First-principles data

MoSSe (P-3m1, #164), (0001) biaxial strain, ε = -1.5%
functional: PBE+D3(BJ)
minimum optical phonon frequency ω_min at the Γ point (imaginary modes negative): 33.94 cm-1

Sn2Si5 (Imma)
functional: GFN1-xTB (tight binding)
remark: doubtful: it relaxed to a cell whose proportions differ from the given one's by over 8%
minimum optical phonon frequency ω_min at the Γ point (imaginary modes negative): -36.91 cm-1

B2NP (R3m), +0.8% biaxial strain in the (11-20) plane
functional: DFT-LDA
minimum optical phonon frequency ω_min at the Γ point (imaginary modes negative): 302.1 cm-1

ordered W0.5Mo0.5 (R-3m, #166), pressure: 6 GPa
functional: DFT (PBEsol)
minimum optical phonon frequency ω_min at the Γ point (imaginary modes negative): 138.2 cm-1